Calculations on Al_Ni–Ni_i defect pair in intermetallic Al₃Ni (No. 62) (lowest-energy configuration found) with RPBE + dilute-defect thermodynamics (remark: not checked against measurements) yield an effective (Arrhenius) formation energy at 300 °C (stoichiometric crystal) of 1.84 eV, an effective (Arrhenius) formation energy at 300 °C (0.2 at.% excess Al) of 1.52 eV and an effective (Arrhenius) formation energy at 300 °C (0.2 at.% excess Ni) of 2.08 eV.

Calculations on an O atom (bonded to Mo, and to Al of the surface) of intact adsorbed MoOCl4 on bare NiAl(110) (coverage 1.08 per nm²) with r²SCAN+rVV10 (remark: may be in another magnetic state; at best metastable, as a reacted form is lower) yield a bond length O-Mo of 1.80 Å, a bond length O-Al (to the surface) of 1.82 Å and a height above the adsorbate-free surface's top heavy atom of 1.9 Å.

With r²SCAN+rVV10, we obtain for a free-standing fluorite-type CeO₂ (Fm-3m) nanosheet with (110) faces and 12 cation layers (bare surfaces) (remark: not checked against measurements) a surface energy (mean of both faces) of 1.44 J/m², an energy relative to the bulk cubic (fluorite, Fm-3m) phase of 311.1 meV per cation and a magnitude of the difference between its faces' vacuum levels of 0.00 eV.

With r²SCAN+rVV10//rev-vdW-DF2, we obtain for an adlayer of atomic H on Si-terminated MnP-type RhSi(011) (axes b < a < c) (1.58 nm² cell) (remark: not checked against measurements) a mean formation energy per adsorbate (0.6 per nm², against H2(g)) of -0.37 eV, a mean formation energy per adsorbate (7.6 per nm², against H2(g)) of -0.40 eV, a mean formation energy per adsorbate (10.1 per nm², against H2(g)) of -0.41 eV, a mean formation energy per adsorbate (12.6 per nm², against H2(g)) of -0.31 eV, a mean formation energy per adsorbate (15.2 per nm², against H2(g)) of -0.24 eV and a mean formation energy per adsorbate (17.7 per nm², against H2(g)) of -0.21 eV.